## Sn2CGe (P3m1), Bi substituting for Ge (Bi(Ge)), 1 in 9
DFT-r2SCAN results
density of states N(E) averaged over approximately EF ± 0.4 eV: 0.241 states/eV per atom

## η-AuSn4 (Ccce)
DFT-PBEsol results
density of states N(E) averaged over approximately EF ± 0.2 eV: 0.453 states/eV per atom